Calculated properties

Calculations on Ni on Ti's site in rutile TiO2 (P42/mnm) (charge +1, spin 1/2, about C1 symmetry, nucleus: Ni with 6 O at 1.85 to 1.89 Å, part of the defect, 1.85 Å from the atom with the most spin) with DD-PBE0 on HSE06 geometries (remark: this charge is never the stable one; the ground state is unsure) yield a Voronoi spin population of the atom of 0.005 electrons.

With r²SCAN, we obtain for S substituting for Cu at the (112)[1-10] symmetric tilt grain boundary in θ-CuAl2 (substituting on the most open Cu site, one solute atom per 0.83 nm²) (remark: not checked against measurements; the solute relaxes over 1 Å off that site) a segregation energy from its most stable form, off the lattice sites beside an empty Cu site, in bulk CuAl2 (negative if bound) of -0.68 eV.

With HSE06, we obtain for wurtzite GaN doped with 33.3% Nd on the cation sites (stress-free, one quasi-random Ga32Nd16N48 cell, single domain) (remark: the same calculation in r2SCAN+rVV10 missed its lab check) a d33 piezoelectric coefficient of 11.9 pm/V, a d31 piezoelectric coefficient of -6.4 pm/V, a d15 piezoelectric coefficient of -8.6 pm/V and a clamped-film piezoelectric coefficient d33,f along c of 5.74 pm/V.

Calculations on CHCHCHC* → CHCHCH* + C* on Rh(100) with harmonic transition-state theory on rev-vdW-DF2 (remark: this method missed its lab check on barriers) yield a log10 of the forward rate constant in s⁻¹ at 200 °C of 6.0, a log10 of the forward rate constant in s⁻¹ at 300 °C of 7.2, a log10 of the forward rate constant in s⁻¹ at 400 °C of 8.1 and a log10 of the reverse rate constant in s⁻¹ at 300 °C, per site at unit coverages of 1.5.

With HISS, we obtain for substitutional N on an O site near the amorphous Al2O3/amorphous InGaZn4O7 interface (2.3 Å into the amorphous Al2O3 from interface 1, at a site bonded to 4 Al, Fermi level at the VBM of amorphous InGaZn4O7, against N2 molecules and O2 molecules) (remark: one site in one model; includes a wider rearrangement of the stack; not converged with the cell's size; not checked against measurements) a formation energy of the defect with charge q = +5 of -4.71 eV, a formation energy of the defect with charge q = +4 of -3.92 eV and a formation energy of the defect with charge q = +3 of -1.50 eV.

Calculations on a bilayer of H-MoSTe (S-Mo-Te from the bottom) on H-MoSTe (Te-Mo-S from the bottom) sliding from AbA BcB to AbA CaC stacking (sites lettered from the bottom, anions in capitals) with LDA (remark: not checked against measurements) yield a lattice constant (fixed at the monolayer value) of 3.292 Å, a 2D elastic tensor component C11 of one layer of 120.5 N/m and a 2D elastic tensor component C12 of one layer of 24.9 N/m.

Calculations on the dissociation of [Co(C6H6O7)(H2O)3]⁺ into [Co(C6H5O7)(H2O)3] and H⁺ in aqueous solution (ligand, in any protonation state: citrate) with ωB97M-V/SMD//B3LYP-D4 with no outer waters and a literature proton hydration energy (remark: this method missed its lab check; the method's mean absolute error on like measurements is 4.1 log units; a species may have a lower form) yield a pK_a at 25 °C of -5.6 and a standard free energy of reaction (ΔG°_r, 25 °C) of -32.1 kJ mol⁻¹.

With G0W0 from r²SCAN + r²SCAN+rVV10 relaxation energies, we obtain for interstitial Ru in orthorhombic Sb2Se3 (Pnma, No. 62) (remark: a lower state may be missing; less sure for a partly filled d or f shell; not converged with the cell's size; not checked against measurements) a (2+/3+) CTL above the VBM of 0.32 eV.

Calculations on B on Si's site next to N on O's site in Si2N2O (Cmc21) (charge -1, spin 1/2, about C1 symmetry) with PBEsol on HSE06 geometries yield a total boron spin population of -0.01 electrons, a total nitrogen spin population of 0.96 electrons, a total oxygen spin population of 0.02 electrons and a total silicon spin population of 0.03 electrons.

Calculations on the F–N complex (F_O–N_O) in theta-Al2O3 (charge +1, spin 1/2, on the O site with 3 Al at a mean 1.83 Å and the O site with 3 Al at a mean 1.79 Å, about C1 symmetry, nucleus: Al with 3 O at 1.75 to 1.79 Å and 1 N at 1.84 Å, 1.84 Å from the atom with the most spin) with HSE06 yield a quadrupole coupling constant C_Q(²⁷Al) of 5.23 MHz, an asymmetry parameter of the electric-field-gradient (EFG) tensor of 0.39, a Voronoi spin population of the atom of 0.003 electrons, a N_s↑ − N_s↓ in the atom's PAW sphere of -0.004 electrons, a p contribution to the site's PAW-sphere spin magnetisation of -0.004 electrons and a N_d↑ − N_d↓ in the atom's PAW sphere of 0.004 electrons.

With PBEsol ΔSCF on r²SCAN+rVV10 geometries, we obtain for a Si atom (in ClSi; bonded to Cl, and to 2 N of the surface) of reacted SiCl2 (split into ClSi (on N and Ta) and Cl (on Ta)) on bare cubic TaN(100), distorted (coverage 0.65 per nm²) (remark: not checked against measurements; the thin slab distorts; the surface is metastable, as it has a lower form; includes a rearrangement of the slab; the slab is probably too thin, so it may be 0.4 eV off; other products may be lower) an E_B(Si 2p3/2) + Φ(adsorbate-free surface) − E_B(Si 2p3/2 of Si bonded to 2 Cl in gas-phase SiCl2) of -5.20 eV.

With r²SCAN, we obtain for Li on a lattice site in Zr (P63/mmc, No. 194) (remark: not checked against measurements) a solution energy of Li relative to bulk Li of 0.77 eV.

Calculations on ferroelectric orthorhombic (Pca2_1) Hf0.5Zr0.5O2(111) sandwiched between short-circuited Rh(111) electrodes (6 cation planes thick, ordered alloy, fcc Rh strained to fit the film, abrupt single-domain model, polarization counted from cubic fluorite, with 1/2 N added for each outermost cation at its top interface, polarized away from the top interface, planes counted from the interface that the polarization points away from) with r²SCAN+rVV10 (remark: not checked against measurements) yield a cation ⟨q_Bader⟩ in cation layer 1 of 2.64 e, a cation ⟨q_Bader⟩ in cation layer 2 of 2.68 e, a cation ⟨q_Bader⟩ in cation layer 3 of 2.67 e, a cation ⟨q_Bader⟩ in cation layer 4 of 2.67 e, a cation ⟨q_Bader⟩ in cation layer 5 of 2.67 e and a cation ⟨q_Bader⟩ in cation layer 6 of 2.55 e.

Calculations on In(acac)3 adsorbed on hydroxylated bixbyite In2O3(111), with 3.4 bridging OH per nm² (coverage 0.56 per nm², intact) with r²SCAN+rVV10 in VASP (remark: not checked against measurements; partly dissociated, with a bond stretched by over 18%; a bond of the surface opens) yield an adsorption energy (negative if bound) of -2.47 eV.

Calculations on gaseous Sc(allyl)3 (name: tris(allyl)scandium) with binary-encounter-Bethe (BEB) theory on Hartree-Fock orbitals with an ωB97M-V threshold (remark: not checked against measurements) yield a Maxwellian-averaged ionization rate coefficient at an electron temperature of 2 eV of 1.5e-15 m³/s, a Maxwellian-averaged ionization rate coefficient at an electron temperature of 3 eV of 8.6e-15 m³/s, a Maxwellian-averaged ionization rate coefficient at an electron temperature of 5 eV of 4.4e-14 m³/s and a Maxwellian-averaged ionization rate coefficient at an electron temperature of 10 eV of 2e-13 m³/s.

With B3LYP-D4/C-PCM, we obtain for the first intermediate in the aqueous cleavage of the Si-N bond of SiF3-NHSiH3 (a cluster model of silicon nitride) by OH⁻ (4 further explicit waters, etchant at 1 mol/L, associative path; at this point: adduct) a Si–N distance to the leaving group of 1.744 Å, a Si–O distance to the incoming group of 1.671 Å and an angle of the new bond relative to the bond to the leaving group of 124 deg.

Calculations on a Ga atom (bonded to 4 O at 1.81 to 1.91 Å) in amorphous gallium-zinc oxide (1:2 Ga:Zn) (defect-free, quenched sample 3) with HSE06 on r²SCAN geometries (remark: such values missed their lab check; a learned potential made the glass) yield a ⁷¹Ga quadrupole coupling constant (C_Q) of -22.8 MHz.

Calculations on one impact of a neutral 5 eV Cl atom on structurally rearranged amorphous Si3N4 surface bearing NH2 and NH groups (incident along the normal, aimed at a point 0.1 Å from the highest Si atom, on a line that passes 0.60 Å from H 0.7 Å above the top and 0.66 Å from N at the top, slab at 0 K, depths below the host's highest atom, negative above it) with r²SCAN molecular dynamics (remark: the total energy wasn't well conserved; one trajectory, not a mean; a learned potential made the glass) yield a kinetic energy of the projectile at t = 1.3 fs of 5.44 eV, a kinetic energy of the projectile at t = 13.3 fs of 5.48 eV, a kinetic energy of the projectile at t = 25.3 fs of 4.74 eV, a kinetic energy of the projectile at t = 39.2 fs of 2.77 eV, a kinetic energy of the projectile at t = 58.4 fs of 1.51 eV and a kinetic energy of the projectile at t = 80.2 fs of 1.34 eV.

Calculations on free-standing WSi2N4 monolayer with an N adatom with HSE06 (remark: such sites, shapes and spins missed their lab check) yield a total spin magnetization for charge state +1 of 2 μB, a total spin magnetization for charge state 0 of 1 μB, a total spin magnetization for charge state -1 of 2 μB and a total spin magnetization for charge state -2 of 1 μB.

With r²SCAN, we obtain for antipolar Pbca-HfO2 with 6.25% of the host cations replaced by titanium (clamped to the polar phase's (111) plane at -2% biaxial strain, in its own lowest orientation, one quasi-random Hf30Ti2O64 cell) (remark: not checked against measurements) a relative energy with respect to the ferroelectric Pca2_1 film of -23.2 meV per formula unit.

With r²SCAN, we obtain for Zr diffusion via vacancies in Ni2Al3 (P-3m1, No. 164) (on Al's site, paired with a vacancy of Al) (remark: in the lowest pair an atom of Ni has filled the Al vacancy and left its own site empty) a Bader charge of Zr in the lowest-energy configuration of 1.48 e, a μ(Zr) in the lowest-energy state of 0 μB, a relaxation volume in the lowest-energy state of -1.9 Å^3, a minimum Zr-Ni distance in the ground state of 2.44 Å and a minimum Zr-Al distance in the ground state of 2.93 Å.

With r²SCAN, we obtain for manganese at a Σ5 (001) twist boundary in body-centered cubic molybdenum (substituting for Mo, 2.01 solute atoms per nm²) a closest Mn-Mo approach of 2.46 Å, a Bader charge of the Mn solute of 0.03 e and a grain boundary expansion relative to the clean boundary, measured along the boundary normal of -0.05 Å.

Calculations on an O atom (bonded to 3 In; 3.17 Å from the defect) at two interstitial H from a split H2 (charge 0; as one H on metal and a hydroxyl; the metals nearest to either H are Zn at 1.6 Å, Zn at 1.7 Å, In at 2.6 Å, Zn at 2.6 Å and In at 2.6 Å) in amorphous indium-zinc oxide (2:1 In:Zn) with HSE06 on r²SCAN geometries (remark: such values missed their lab check; a learned potential made the glass) yield a ¹⁷O C_Q of 2.86 MHz.

With ωB97X-D3(BJ), we obtain for the gas-phase abstraction SiH(N(CH3)2)3 + CH3 → SiH(N(CH2)(CH3))(N(CH3)2)2 + CH4 a d(C-H) for the reacting bond of reactant 1 of 1.10 Å, a Mayer bond order of the reacting C-H bond in the first reactant of 0.95 and a Hirshfeld atomic charge of the carbon at the reaction centre in the first reactant of -0.06 e.